Simulation summary

| Crystal | Case | Method | Remark | Thermochemical reaction threshold ΔE(0 K) [eV] |
|---|---|---|---|---|
| the gas-phase dissociative electron attachment e⁻ + Sn(OH)(Me-amd) → Sn(Me-amd) + OH⁻ | Me-amd: N,N'-dimethylacetamidinato | B2GP-PLYP-D3(BJ)//ωB97X-D3(BJ) | not checked against measurements | 2.17 |